{"compound": "silver zinc indium telluride AgZn₂InTe₄", "space_group": "I4̄2m", "method": "PBEsol", "theoretical largest energy gap near the Fermi level [eV]": 0.575, "theoretical HOMO-LUMO gap [eV]": 0.575}
{"compound": "LiSrBO₃", "space_group": "P2₁/c", "system": "Ca(Sr), site fraction 1/4", "method": "AM05", "theoretical largest energy gap near the Fermi level [eV]": 4.629, "theoretical HOMO-LUMO gap [eV]": 4.629, "expt.": "LiSrBO3 (P21/c): optical gap 5.81 eV (powder, Gd-doped phosphor study, sol-gel, diffuse reflectance)"}